- Ca2LaInS4 (Imma), ordered Imma structure with 62% unlike-atom pairs: PET-OMat-S+D3(BJ) (machine-learned potential) isotropic shear modulus μ (Hill approximation) 25.51 GPa, isotropic Young's modulus in the Voigt–Reuss–Hill (VRH) scheme 65.65 GPa, maximum zone-centre phonon frequency ω_max of the modelled cell 282.6 cm⁻¹, energy relative to the P2/m ordering 5.390 meV per atom, VRH Poisson's ratio 0.287, longitudinal wave velocity of the polycrystalline aggregate 4.673 km/s
- ordered SrZr0.5Ti0.5O3 (C2/m): PBEsol isotropic shear modulus μ (Hill approximation) 65.05 GPa, isotropic Young's modulus in the Voigt–Reuss–Hill (VRH) scheme 173.1 GPa, VRH Poisson's ratio 0.330, longitudinal wave velocity of the polycrystalline aggregate 6.924 km/s, speed of sound (shear waves, polycrystal) 3.485 km/s
- body-centered tetragonal In: PBEsol density of electronic states g(E) within roughly 0.2 eV on either side of the Fermi level 0.432 states/eV per atom, average electron speed at the Fermi level 15.31 10⁵ m/s
- LaRuGa3 (I4mm): PET-OMat-S (machine-learned potential) volume 20.3 A^3/atom
- ordered Ba0.5Sr1.5Mg2Bi2S (Amm2): vdW-DF-cx (remark: doubtful: the gap is so narrow that the bands may be crossed or inverted) calculated energy gap 0.12 eV
- TaMo8 (I4/mmm), +0.5% isotropic strain within the (100) plane: PBEsol volume 15.6 A^3/atom
- Li3VSe4 (Imm2): BEEF-vdW (remark: doubtful: it includes the strain energy of another functional's geometry) ΔE_f -0.83 eV atom⁻¹
- Ga4As3Bi (P-43m), +1.5% shear, axes [001] and [110]: HSE06 calculated energy gap 0.26 eV
- Ga2Sb4N3P3 (P3m1): vdW-DF ΔE_f 0.27 eV atom⁻¹
- Mn3Co4Ga (P4/mmm): MACE-MPA-0 (machine-learned potential) elastic tensor component C44 142.4 GPa, VRH Poisson's ratio 0.264, longitudinal wave velocity of the polycrystalline aggregate 6.183 km/s, speed of sound (shear waves, polycrystal) 3.500 km/s, elastic-constant Debye temperature T_D 507.7 K
- hanawaltite (Hg7O3Cl2), -2% isotropic strain within the (001) plane: r²SCAN energy relative to the unstrained structure 4.012 meV per atom, direction-averaged in-plane stress σ_ip (positive for tension) -1.305 GPa
- LiBiO3 (R3c): MACE-MPA-0 (machine-learned potential) isotropic shear modulus μ (Hill approximation) 50.31 GPa, isotropic Young's modulus in the Voigt–Reuss–Hill (VRH) scheme 124.9 GPa, elastic tensor component C11 143.3 GPa, elastic tensor component C12 41.23 GPa, elastic tensor component C13 50.02 GPa, elastic tensor component C33 155.3 GPa
- MgAgZn2Se4 (C2): r²SCAN mass per unit volume 4.909 g cm⁻³, average nearest-neighbor distance 2.480 angstrom
- ScIn2S4 (R-3m): r2SCAN+D3(BJ) ΔE_f -1.20 eV atom⁻¹
- Zr2MnIr2CoAl2 (P-4m2): MACE-MPA-0 (machine-learned potential) volume 15.4 A^3/atom
- NbFe2 (Fd-3m): r²SCAN volume 13.6 A^3/atom